Calculated properties

With transition-state theory on HSE06-D3(BJ)//r2SCAN+rVV10, we obtain for the reaction Ru(chd)(CO)2* + H2 → Ru(chd)(CO)(H2)* + CO on methylated amorphous SiO2 (a model of SiOCH), with 2.8 Si-CH3 and 1.4 OH per nm², carrying the product of Ru(chd)(CO)3 → Ru(chd)(CO)2* + CO (1.45 nm² cell, gas at 10 Pa) (remark: not checked against measurements; an approximate top, which may be no true saddle; an unconfirmed saddle; one patch of a glass that a learned potential made; the slab may have a lower form; with estimated vibrations) a base-10 logarithm of the per-site net rate in s⁻¹ at 150 °C, assuming no competing reactions of -13.9, a base-10 logarithm of the per-site net rate in s⁻¹ at 250 °C, assuming no competing reactions of -10.8, a base-10 logarithm of the per-site net rate in s⁻¹ at 350 °C, assuming no competing reactions of -8.6 and a base-10 logarithm of the per-site net rate in s⁻¹ at 450 °C, assuming no competing reactions of -7.0.